First-principles data

| compound | symmetry | system | theory | remark | result |
|---|---|---|---|---|---|
| β-Ga2O3 | C2/m | Ca on Ga's site next to Zn on Ga's site, charge -1, spin 1/2, on the Ga site with 4 O at a mean 1.84 Å and the Ga site with 6 O at a mean 2.00 Å, about C1 symmetry, nucleus: Ga with 4 O at 1.83 to 1.87 Å, 3.38 Å from the atom with the most spin | r2SCAN on HSE06 geometries | the isotropic part lacks core polarization; in a test radical the isotropic part was over 25% off the all-electron value | Fermi contact term for ⁶⁹Ga -22.8 MHz; ⁶⁹Ga anisotropic hyperfine parameter b (A∥ = a + 2b) 0.54 MHz |
| reaction Si2H6* → 2 SiH3* on Ni/Si-terminated NiSi(111) precovered with 1.9 Me-amd per nm² | - | 1.54 nm² cell, Me-amd: N,N'-dimethylacetamidinate | harmonic transition-state theory on RPBE//rev-vdW-DF2 | the layer rearranges into a higher form than its reference, and a lower one may exist; the search may have missed a lower arrangement of the layer; the barrier may be far too high, as the top wasn't joined to the reactant; getting through the layer probably has a higher barrier; no saddle, as the path falls straight to the products | log10 of the backward rate constant in site⁻¹ s⁻¹ at 300 °C and unit coverages -13.2 |
| cathodic half-reaction [GeF2(OH)4]²⁻ + 2 H⁺ + 2 e⁻ → [GeOF2]²⁻ + 3 H2O in aqueous medium | - | - | ωB97M-V/SMD//B3LYP-D4 with no outer waters | this method missed its lab check; the method's mean absolute error on like measurements is 0.49 V | standard potential E° vs. SHE -0.43 V |
| Ga-doped tetragonal (P42/nmc) ZrO2 with Ga on 6.25% of cation sites and compensating vacancies on 1.56% of O sites | - | Zr30Ga2O63 SQS supercell, one configuration, matched to the polar phase's (111) plane at -3% biaxial strain, own lowest-energy orientation | r²SCAN | the same calculation in r2SCAN+rVV10 missed its lab check; the tetragonal cell has distorted in this method | energy relative to the antipolar Pbca film -61.3 meV per formula unit |